We ran transition-state theory on ωB97M-V//r²SCAN+rVV10 on H2 adsorbed on amorphous SiO2 with 4.1 OH per nm², carrying the product of O-H* + Ru(PhEt)(Et-chd) → O-Ru(PhEt)(Et-chd·H)* (1.45 nm² cell) (remark: not checked against measurements; one patch of a glass that a learned potential made; the precursor's own reaction is doubtful; the slab has a lower form) and found that its log10 of the rate constant of molecular desorption in s⁻¹ (350 °C) is 13.1 and its log10 of the rate constant of molecular desorption in s⁻¹ (450 °C) is 13.1.